{"compound": "zincblende indium(III) arsenide", "system": "substitutional Br impurity at the As site, net charge +2 e", "method": "r2SCAN meta-GGA", "separation between the bromine atom and each of its 4 nearest indium atoms [Å]": 3.00}